{"formula": "LaCu3", "sg": "Immm, orthorhombic", "case": "(150)-oriented surface", "xc": "r²SCAN+rVV10", "γ_surf [J m-2]": 1.4}
{"formula": "ordered Sn0.5Ge0.5F2", "sg": "P2_12_12_1, orthorhombic", "xc": "r²SCAN+rVV10", "volume [Å^3/atom]": 17}
{"formula": "Tl6Ti2O7", "sg": "R-3, rhombohedral", "xc": "r²SCAN+rVV10", "bulk elastic modulus [GPa]": 41}
{"formula": "Zn2InGaO5", "sg": "P6_3/mmc, hexagonal", "xc": "DFT (r2SCAN)", "high-frequency dielectric constant ε_∞ (r2SCAN)": 4.07}
{"formula": "CaBe2N2", "sg": "I4/mcm, tetragonal", "xc": "DFT (r2SCAN)", "bulk elastic modulus [GPa]": 120}
{"formula": "NaZn7Ge8As15Se", "sg": "P1, triclinic", "xc": "DFT (r2SCAN)", "bulk elastic modulus [GPa]": 64}
{"formula": "Sc4O4(OH)2Se", "sg": "R-3m", "xc": "vdW-DF-cx", "formation energy per atom [eV/atom]": -2.8}
{"formula": "K2CdO2", "sg": "Pbcn", "xc": "hybrid DFT (HSE06)", "computed band gap E_g [eV]": 2.8}
{"formula": "Mn3Pd6Bi", "sg": "C2/m, monoclinic", "xc": "DFT (r2SCAN)", "formation energy per atom [eV/atom]": -0.4}
{"formula": "CuMg14CdO16", "sg": "Pmmm, orthorhombic", "xc": "r²SCAN+U", "net magnetization [μ_B/atom]": 0.0}
{"formula": "CsLa2Ir2Si8", "sg": "Cmmm, orthorhombic", "xc": "DFT (r2SCAN)", "shear modulus [GPa]": 34, "modulus of elasticity [GPa]": 85}
{"formula": "Ta5Zn", "sg": "P4/mmm, tetragonal", "case": "(001)-oriented surface", "xc": "DFT (r2SCAN)", "remark": "on the Ta side of (001), with the saddle 0.55 eV below the gas", "activation barrier E_a for dissociative adsorption of H2O(g) calculated with the r2SCAN functional [eV]": 0.00}
{"formula": "GdBi5Ge6Te15", "sg": "P31m", "xc": "hybrid DFT (HSE06)", "computed band gap E_g [eV]": 1.3}
{"formula": "GdCuGe24Si32BP5", "sg": "P1, triclinic", "xc": "DFT (r2SCAN)", "computed band gap E_g [eV]": 0.1}
{"formula": "Ag2Al4AsPS4", "sg": "Pmc2_1, orthorhombic", "case": "carriers: holes", "xc": "hybrid DFT (HSE06)", "remark": "or more", "HSE06 hole effective mass along the heaviest direction [m₀]": 50}
{"formula": "SmAgS2", "sg": "I4_1md, tetragonal", "xc": "DFT (r2SCAN)", "density [g cm⁻³]": 5.81, "energy relative to competing phases [meV/atom]": 31}